First-principles data

Within r²SCAN, Ba5Al5Bi (P-6m2) is found to have a R(450 nm) of 49 %, a R(550 nm) of 46 %, a R(633 nm) of 49 % and a R(650 nm) of 49 %.
Within r²SCAN, Nb2Pd8As (Immm) is found to have a R(450 nm) of 55 %, a R(550 nm) of 58 %, a R(633 nm) of 58 % and a R(650 nm) of 57 %.
Within r²SCAN, Ca4AgAuN2 (Amm2) is found to have a R(450 nm) of 46 %, a R(550 nm) of 44 %, a R(633 nm) of 43 % and a R(650 nm) of 44 %.
MoAs2S (C2/m) was studied in r²SCAN, where its R(450 nm) equals 45 %, its R(550 nm) equals 45 %, its R(633 nm) equals 42 % and its R(650 nm) equals 42 %.
BaZnAs (C2/m) was studied in r2SCAN+rVV10, where its R(450 nm) equals 39 %, its R(550 nm) equals 37 %, its R(633 nm) equals 35 % and its R(650 nm) equals 35 %.
CaRh4In (F-43m) was studied in r²SCAN, where its R(450 nm) equals 66 %, its R(550 nm) equals 68 %, its R(633 nm) equals 71 % and its R(650 nm) equals 71 %.
ZrTi2Pd (P4/mmm) was studied in r²SCAN, where its R(450 nm) equals 53 %, its R(550 nm) equals 59 %, its R(633 nm) equals 63 % and its R(650 nm) equals 64 %.
LaY2In9 (P4/mmm) was studied in r²SCAN, where its R(450 nm) equals 70 %, its R(550 nm) equals 72 %, its R(633 nm) equals 73 % and its R(650 nm) equals 72 %.
SrLa2AlN (P4/mmm) was studied in r2SCAN+rVV10, where its R(450 nm) equals 46 %, its R(550 nm) equals 48 %, its R(633 nm) equals 52 % and its R(650 nm) equals 51 %.
Within r²SCAN, Ni2RhCu5 (Pbam) is found to have a R(450 nm) of 60 %, a R(550 nm) of 62 %, a R(633 nm) of 65 % and a R(650 nm) of 66 %.
Within r²SCAN, Ir2PdZn9 (P4/mmm) is found to have a R(450 nm) of 40 %, a R(550 nm) of 54 %, a R(633 nm) of 71 % and a R(650 nm) of 73 %.
Within r2SCAN+rVV10, Pt2IrSe6 (C2/m) is found to have a R(450 nm) of 41 %, a R(550 nm) of 41 %, a R(633 nm) of 40 % and a R(650 nm) of 40 %.
Within r²SCAN, Sc2PdAg (P4/mmm) is found to have a R(450 nm) of 26 %, a R(550 nm) of 35 %, a R(633 nm) of 53 % and a R(650 nm) of 55 %.
Ba5Ag2N2 (C2/m) was studied in r2SCAN+rVV10, where its R(450 nm) equals 35 %, its R(550 nm) equals 36 %, its R(633 nm) equals 37 % and its R(650 nm) equals 37 %.
Within r²SCAN, ordered SrIn0.5Ga3.5 (P-4m2) is found to have a R(450 nm) of 64 %, a R(550 nm) of 58 %, a R(633 nm) of 58 % and a R(650 nm) of 59 %.
BaIrAuGa2 (P4/mmm) was studied in r²SCAN, where its R(450 nm) equals 44 %, its R(550 nm) equals 40 %, its R(633 nm) equals 40 % and its R(650 nm) equals 40 %.
Within r2SCAN+rVV10, Ca2YMgTe4 (P2/m) is found to have a R(450 nm) of 23 %, a R(550 nm) of 18 %, a R(633 nm) of 15 % and a R(650 nm) of 15 %.
Within r²SCAN, Ti2CrAg (P4/mmm) is found to have a R(450 nm) of 52 %, a R(550 nm) of 54 %, a R(633 nm) of 57 % and a R(650 nm) of 57 %.
Within r²SCAN, Y6PdSi2 (P-62m) is found to have a R(450 nm) of 44 %, a R(550 nm) of 40 %, a R(633 nm) of 42 % and a R(650 nm) of 43 %.
Ir3ZnGa2 (P4/mmm) was studied in r²SCAN, where its R(450 nm) equals 45 %, its R(550 nm) equals 46 %, its R(633 nm) equals 46 % and its R(650 nm) equals 47 %.
ScNbGe (P4/nmm) was studied in r²SCAN, where its R(450 nm) equals 53 %, its R(550 nm) equals 50 %, its R(633 nm) equals 52 % and its R(650 nm) equals 53 %.
Within r²SCAN, Ba2Au4SnGe3 (P-4m2) is found to have a R(450 nm) of 48 %, a R(550 nm) of 47 %, a R(633 nm) of 50 % and a R(650 nm) of 53 %.
LaScNi2Sn2 (P-3m1) was studied in r²SCAN, where its R(450 nm) equals 44 %, its R(550 nm) equals 42 %, its R(633 nm) equals 41 % and its R(650 nm) equals 41 %.
ordered Ni3As0.5P0.5 (Amm2) was studied in r²SCAN, where its R(450 nm) equals 46 %, its R(550 nm) equals 50 %, its R(633 nm) equals 54 % and its R(650 nm) equals 54 %.